Computed values

Q: What does MACE-MPA-0 (machine-learned potential) give for Au<sub>7</sub>Cu (#12) (remark: without LO-TO splitting)?
A: The maximum zone-center phonon frequency (no LO-TO splitting) is 152 cm^-1.